Simulation summary

## hydroxylated wurtzite ZnO(0001), with 5.6 bridging OH per nm², Cl atom (in Cl2HSi; bonded to Si; Cl-Si 2.04 Å) of reacted SiHCl3 (split into Cl2HSi (on O) and Cl (on Zn)), coverage 0.92 per nm²
r2SCAN+rVV10 results
remark: the slab has an unscreened polarization field; other products may be lower
height above the adsorbate-free surface's top heavy atom: 3.6 Å

## aqueous conversion of [WO3(H3SiO4)]⁻ (tetrahedral, singlet, ligand bound by 1 O, protonated at O ×3) to [WO2(H3SiO4)(OH)2]⁻ (square pyramidal, singlet, ligand bound by 1 O, protonated at O ×3), balanced by liquid water; ligand, in any protonation state: silicate
ωB97M-V/SMD//B3LYP-D4 with 12 explicit outer waters and a learned potential's vibrations results
remark: not checked against measurements; unsure by about 10 kJ/mol
standard Gibbs energy change at 25 °C: 21.0 kJ/mol

## first transition state in the aqueous cleavage of the Si-H bond of Si(SiH3)3-H (a cluster model of silicon) by OH⁻, 1 further explicit water, etchant at 1 mol/L, associative path; at this point: Si-O forms
ωB97M-V/SMD//B3LYP-D4 results
Si-H Wiberg bond order (bond to the leaving group): 0.82
intrinsic atomic orbital charge on the central Si: 0.14 e
intrinsic atomic orbital charge on the leaving H: -0.24 e
Si-O Wiberg bond order (forming bond): 0.18

## SiF2I2 adsorbed on Si-terminated ZrSi2(021) (axes c < a < b)
rev-vdW-DF2 results
remark: this method missed its lab check on binding energies; some starts fell apart, so it may be short-lived
harmonic free energy of adsorption at 10 Pa (200 °C): 0.69 eV
harmonic free energy of adsorption at 10 Pa (300 °C): 0.94 eV
harmonic free energy of adsorption at 10 Pa (400 °C): 1.19 eV

## atomic N adsorbed on fluorinated anatase TiO2(001), with 4.7 terminal F per nm², adsorbate surface density 0.78 × 10¹⁸ m⁻²
r2SCAN+rVV10 results
remark: not checked against measurements; the real surface's reconstruction is left out; a bond of the surface opens
adsorption energy (negative if bound): -1.83 eV
adsorption energy (against half a free N2 molecule): 2.97 eV

## CH3C(O)2CHC(CH)O + O → CH3C(O)2CHC(C)O + OH reaction with all species adsorbed on Ir(100)
RPBE//rev-vdW-DF2 results
activation barrier from the separately adsorbed reactants: 1.10 eV

## amorphous In-Ga oxide (In:Ga = 1:5), O atom (bonded to 3 Ga; 3.27 Å from the defect) at interstitial H (charge +1; as a hydroxyl; nearest metals Ga at 2.5 Å, In at 2.6 Å, Ga at 2.6 Å, Ga at 2.7 Å and In at 2.8 Å)
r2SCAN meta-GGA results
remark: not checked against measurements; a learned potential made the glass; without the cell's charged background, about 0.2 eV higher per unit of positive charge; with the core hole its sign may differ
initial-state O 1s binding-energy shift (relative to its element's mean in the defect-free film): 0.32 eV
initial-state O 1s binding-energy shift (relative to the same atom without the defect): 0.37 eV

## monoclinic HfO2, Lu_Hf, charge 0, spin 1/2, about C1 symmetry, nucleus: O with 2 Hf at 2.00 to 2.09 Å and 1 Lu at 2.14 Å, 2.86 Å from the atom with the most spin
PBEsol on HSE06 geometries results
remark: a lower, rearranged state exists
isotropic ¹⁷O hyperfine coupling a: -4.24 MHz
axial ¹⁷O hyperfine coupling b (A∥ = a + 2b): -7.31 MHz
quadrupole coupling eQVzz/h of ¹⁷O: 1.16 MHz
net spin on the atom (in its Voronoi cell): 0.046 electrons

## H-terminated Si0.5Ge0.5(100)-(2×1) with one H per dimer atom, etch step (*Ge)(*Si)(*SiH)Ge(OH) + H2O(g) → (*Ge)(*Si)Ge(OH)2 + *SiH2 (H2O breaking the Ge-Si dimer bond), at the Ge initially bonded to O (1.81 Å), Si (2.40 Å), Si (2.48 Å) and Ge (2.45 Å), breaking its 2.48 Å bond, 1.22 nm² cell
HSE06-D3(BJ)//r2SCAN+rVV10 results
remark: not checked against measurements; one random arrangement of the alloy
adsorption energy before reaction (negative if bound): -0.46 eV
reaction energy (from the separated reactants to the product): -0.26 eV

## bare Rh(111), ordered monolayer of the thiol C11H24OS (R-SH → RS* + ½ H2, R = 11-hydroxyundecyl), 4.6 molecules per nm², 2 per cell
rev-vdW-DF2 results
number of gauche bonds in the tails: 0 per cell
mean number of bonds to the surface: 3 per molecule
mean bond length from the molecule's S to the surface's Rh: 2.38 Å

## (101)-oriented alpha-cristobalite SiO2 with 4.9 Q3 Si-OH surface sites per nm², band of the rock of CH3 bonded to Si (mixed with the antisymmetric Si-C stretch of CH3 bonded to Si; the 3rd highest in wavenumber of 3 such; one mode per cell) at the reacting site before the step O-SiMe3* + BCl3 → O-BCl2* + SiMe3Cl (earlier: SiMe3(NMe2) binds at O-H and loses NMe2 as HNMe2), 1.6 nm² surface cell
r2SCAN+rVV10 results
share of the named motion in the band: 46 %

## V_O–F complex near the interface of Al2O3 with Ga-terminated GaAs(001), 0.1 Å into the amorphous Al2O3 from interface 1, the upper cation-terminated (001) face of GaAs against Al2O3
HSE06 hybrid DFT results
remark: one site in one model; this method missed its lab check
isotropic Ga-69 hyperfine coupling of the atom with the most spin (charge state 0): 3573.2 MHz

## bare TiN(100), reaction MgCp2 → Mg(C5H5)* + C5H5* (dissociative adsorption), 1.16 nm² cell
rev-vdW-DF2//r2SCAN+rVV10 results
remark: not checked against measurements; a structure isn't fully relaxed
reaction energy (from the separated reactants to the product): -0.79 eV

## H/Si(110) (H-capped everywhere but the reacting site), band of the umbrella of GeH3 bonded to Ge (2 modes per cell) at the reacting site after the step Ge2H6(g) → GeH3* + GeH3* (at two bonded surface atoms (bare Ge and bare Ge)), 1.3 nm² surface cell
r2SCAN+rVV10 results
remark: the product may have lower forms
harmonic wavenumber (intensity-weighted mean): 772 cm-1
harmonic wavenumber with D in place of H: 554 cm-1

## clean Ge(001)-2×1, band of the symmetric C-H stretch of CH3 bonded to Si (one mode per cell) at the reacting site after the step SiH3CH3(g) → SiH2CH3* + H* (at the two atoms of one dimer (bare Ge and bare Ge)), 2.6 nm² cell
r2SCAN+rVV10 results
remark: not checked against measurements; the product may have lower forms
infrared intensity (per cell, field normal to the surface): 0.0 km/mol

## reaction of MoOCl2F2 with HF to form MoOClF3 and HCl in the gas phase
ωB97X-D3(BJ) results
reaction entropy at 298 K and 1 bar: 8.0 J/(mol K)
zero-point contribution to the reaction enthalpy: -3.8 kJ/mol